Simulation summary

In2AlP2Sb in P3m1 by PBEsol → ΔH_f -0.18 eV per atom